DFT results

gas-phase DEA channel ZrCl(NH2)2 + e⁻ → ZrCl(NH2) + NH2⁻ by ωB97M-V//ωB97X-D3(BJ) (remark: not checked against measurements; a ground state's spin is unsure) → reaction threshold energy from thermochemistry at 0 K 3.92 eV